Compound  Method  Remark  Result
RbHoS$_{2}$ (10$\bar{1}$4) [R$\bar{3}$m] on top of Rb$_{2}$Se (110) [Fm$\bar{3}$m]  r²SCAN+rVV10 with HSE06 band edges  4f levels left out  VBO (RbHoS$_{2}$ − Rb$_{2}$Se) -0.411 eV; CBO (RbHoS$_{2}$ − Rb$_{2}$Se) 0.113 eV
P63/mmc Be(0001) on I4/mmm VNi3(112)  r²SCAN+rVV10  -  separation work 4.58 J m⁻²; minimum distance across the interface d$_{min}$ 2.09 Å; work function of Be minus that of VNi$_{3}$ 0.251 eV